Simulation summary

Crystal; Symmetry; Functional; Result; expt.
BaIrPtGe₂; P4/nmm, No. 129; r2SCAN; "shear modulus G 33 GPa; elastic modulus 85 GPa"; -
BaYCuS3; Cmcm; r2SCANh; volume per atom 23.1 Å³/atom; -
Ta₃Co; Fm3̄m, No. 225; PBE; E_f 0.01 eV/atom; -
Cs2MgPd2Se4; Fmmm; HSEsol; E_f -1.02 eV/atom; -
Rb₂BaC₄; P3̄m1, No. 164; HSE06; calculated direct band gap 4.49 eV; -
Ca(BF₄)Br; R3m, No. 160; r2SCAN; calculated band gap Eg 5.63 eV; -
defect chalcopyrite HgAl₂Te₄; -; HSE06 with spin-orbit coupling; "offset of the lowest direct bandgap above the fundamental bandgap (HSE06 hybrid functional with spin–orbit interaction) 0.00 eV; SOC-induced band gap narrowing (HSE06) 0.30 eV"; -
TiAuAl; P6₃/mmc, No. 194; r2SCAN; compression modulus 137 GPa; -
Tl₂HgSb₂Te₅; R3m, No. 160; r2SCAN+rVV10; calculated band gap Eg 0.39 eV; -
ScCo₂Sn₃; P4̄m2, No. 115; r2SCAN; "ρ 7.49 g/cm³; decomposition energy ΔEd (compound minus competing phases) 84 meV/atom; cohesive energy of the solid 4.04 eV/atom; total DOS at the Fermi energy 0.73 per eV per atom"; -
K₂Au₄S₃; I4̄2m, No. 121; HSE06; calculated direct band gap 3.27 eV; -
YB12; Fm-3m; PBEsol, quasi-harmonic to first order; "αL (directional mean, 300 K, PBEsol) 3.8 10⁻⁶/K; mean linear CTE (300–1000 K, PBEsol) 6.3 10⁻⁶/K; Grüneisen γ (PBEsol, 300 K) 0.92; PBEsol temperature derivative of pressure at constant volume at 300 K 2.46 MPa/K"; linear thermal expansion coefficient 6.6 10⁻⁶/K (UB12 type, 298 to 873 K)